substitutional C on an O site near the amorphous HfO2/amorphous In3GaZn2O8 interface, 6.4 angstroms inside the In3GaZn2O8 (amorphous) from interface 2
functional: TASK
remark: one site in one model; one charge is only metastable; includes a wider rearrangement of the stack; the same calculation in HSE06 missed its lab check
thermodynamic charge-state transition energy (+6/+5) measured from the valence band top of amorphous In3GaZn2O8: 3.07 eV

substitutional Zn on an Al site near the amorphous Al2O3/amorphous In3GaZn2O8 interface, 4-coordinated site (all O) in amorphous Al2O3, 1.3 Å away from interface 1
functional: TASK
remark: one site in one model; a metastable level in HSE06; the glass itself may hold the carrier; the same calculation in HSE06 missed its lab check
thermodynamic charge-state transition energy (0/-1) measured from the valence band top of amorphous In3GaZn2O8: 0.12 eV